Simulation summary

At the HSE06@PBE level, a sheet of PTeAsSe2 in Cm (2 layers) (remark: doubtful) shows an ionization potential of 4.76 eV. According to PBE, the ordered CdS₀.₅Se₀.₅ (112̄0) surface in P3m1, trigonal (4.3 Å film) has an ionization potential of 6.01 eV. According to PBE, the (010) surface of ScTaO4 in C2/c (16.2 Å film) has an ionization potential of 6.63 eV. According to r²SCAN, the ordered Hg₀.₆Zn₀.₄Se₀.₂Te₀.₈ (010) surface in Cm, monoclinic (9.0 Å film) has an ionization potential of 5.37 eV. At the r²SCAN level, a 2D sheet of lead bromide (PbBr₂) in P3̄m1, trigonal (1 layer) shows an ionization potential of 7.31 eV. At the HSE06 level, a 2D sheet of BiSbTe₃ shows an ionization potential of 5.33 eV. At the r²SCAN level, the (110) surface of zinc-blende SiGe in F-43m (15.7 Å film, hydrogen-capped) shows an ionization potential of 4.54 eV. According to PBEsol, the KVSe₂ (001) surface in C2/c, monoclinic (7.8 Å film) has an ionization potential of 4.05 eV. According to r²SCAN+D3(BJ), the ordered ZnSe₀.₅Te₀.₅ (112̄0) surface in P3m1, trigonal (6.3 Å film) has an ionization potential of 5.89 eV. According to LAK, the ordered Mg₀.₅Cd₀.₂₅Zn₀.₂₅S (112̄0) surface in R3̄m, rhombohedral (3.7 Å film) has an ionization potential of 6.68 eV. According to PBE0@PBE, a 2D sheet of Sb₂SeTe₂ in R3m, rhombohedral (1 layer) (remark: doubtful) has an ionization potential of 5.29 eV. According to r²SCAN, a 2D sheet of W₂MoS₆ has an ionization potential of 5.98 eV.